First-principles data

We ran r2SCAN on Cu2MnSe4 (P-3m1, trigonal) and found that its volume is 20.9 Å³/atom.
When KLiTiF6 (P21/c, monoclinic) is calculated with r2SCAN, the volume is 13.8 Å³/atom.
When Zr2AlSi2 (P4/mbm) is calculated with r2SCAN, the volume is 17.2 Å³/atom.
We ran r2SCAN on Zr12Tl3Sn (Pmmm) and found that its volume is 22.5 Å³/atom.